Si(111) with every top Si atom bearing a single H, etch step Cl2(g) → Cl (on a further Si) + Cl (on a further Si), with the surface's Si-Si and Si-Si parted, and Si-H formed (the first reaction of Cl2 near the Si-Si back bond of (*Si)SiCl3; once the site has reacted with 2 HCl), 1.15 nm² cell
functional: rev-vdW-DF2//r2SCAN+rVV10
remark: not checked against measurements
adsorption energy before reaction (negative if bound): -0.25 eV
reaction energy (from the separated reactants to the product): -0.81 eV

a-GaZnO (Ga:Zn = 1:1), O atom (bonded to 2 Ga and 1 Zn at 1.83 to 1.99 Å), defect-free, quenched sample 6
functional: HSE06 on r2SCAN geometries
remark: such values missed their lab check; a learned potential made the glass
quadrupole coupling C_Q of ¹⁷O: 6.06 MHz

single W adatom on Mo(110) with Cr in a quarter of its top layer
functional: PBEsol
remark: the added element's arrangement is assumed
distance to the nearest Mo atom (at the easiest hop's saddle): 2.33 Å
height above the clean surface's outermost atom (at the easiest hop's saddle): 1.81 Å
Bader charge (at the easiest hop's saddle): -0.15 e
magnitude of its Hirshfeld spin moment (at the easiest hop's saddle): 0.02 μB

AlN, P at the Al position, net spin 0 μB at charge 0 and 1 μB at charge -1
functional: HSE06
remark: one charge is never the lowest (negative U); such energies were too low in their lab check
vertical photoionization energy (electron release from charge -1): 2.64 eV
vertical emission energy if radiative (hole capture at charge -1): 2.95 eV

m-HfO$_{2}$(001) on a-SiO$_{2}$, Hf atom (bonded to 6 O at 2.05 to 2.25 Å; 2.2 Å from the defect's centre; 4.1 Å into the monoclinic HfO2 from the interface) at an O vacancy (charge +1; spin moment 1 μB; 5.9 Å into the monoclinic HfO2 from the interface) in a stack
functional: r2SCAN ΔSCF on HSE06 geometries
remark: atoms' shifts narrowly missed their lab check; one small model of the interface; the mean of any spin-split line; includes a move of the unpaired electrons, which photoemission may not show; the frozen core made Hf's shifts 21% too large in test molecules
core-level Hf 4f binding-energy shift (relative to the mean line inside the monoclinic HfO2 without the defect): -0.18 eV

alpha-Al$_{2}$O$_{3}$ (R$\bar{3}$c, No. 167), Ga at the Al position next to an Al vacancy, charge -2, spin 1/2, about C1 symmetry, nucleus: Al with 6 O at 1.86 to 1.94 Å, 1.89 Å from the atom with the most spin
functional: HSE06
remark: the isotropic part lacks core polarization
principal ²⁷Al hyperfine value (smallest in size): -17.5 MHz
principal ²⁷Al hyperfine value (middle in size): -20.6 MHz
principal ²⁷Al hyperfine value (largest in size): -20.9 MHz

monoclinic HfO2 (P21/c), Ti on Hf's site next to interstitial N, net spin 0 μB at charge +3 and 1 μB at charge +2, in a metastable form at charge +3
functional: HISS
remark: the host also self-traps holes; such values missed their lab check
vertical emission energy if radiative (hole capture at charge +2): 0.15 eV
vertical photoionization energy (hole release from charge +3): 3.22 eV

reaction HfCp(NH)Cl2* → HfCp(NH)Cl* + Cl* on Hf/N-terminated HfN(100)
functional: harmonic transition-state theory on rev-vdW-DF2
remark: this method missed its lab check on barriers
log10 of the forward rate constant in s⁻¹ (200 °C): 11.6
log10 of the forward rate constant in s⁻¹ (300 °C): 11.7
log10 of the forward rate constant in s⁻¹ (400 °C): 11.8
log10 of the backward rate constant in s⁻¹ (300 °C, per site at unit coverages): 9.1